Computed values

low-density amorphous structure of InGaZnO4 at 4.75 grams per cubic centimetre, In atom (neighbours O at 2.02, 2.09, 2.10 and 2.16 Å; nearest metal In at 3.23 Å; 2.33 Å from the defect) at an O vacancy (charge +1; the missing O was bonded to 3 In and 1 Ga; nearest metals In at 2.0 Å, In at 2.3 Å, In at 2.5 Å, Ga at 2.7 Å and Zn at 3.5 Å) by r2SCAN (remark: not checked against measurements; a learned potential made the glass; this method's Ga and In couplings were 30 to 70% too small in two measured radicals; the isotropic part lacks core polarization; this form is never the stable one in HSE06) -> isotropic hyperfine interaction with the indium-115 nucleus 533 MHz, smallest-magnitude principal value of the ¹¹⁵In hyperfine tensor 510 MHz, ¹¹⁵In hyperfine coupling tensor principal component (intermediate in magnitude) 513 MHz, principal value of A(¹¹⁵In) with the largest magnitude 574 MHz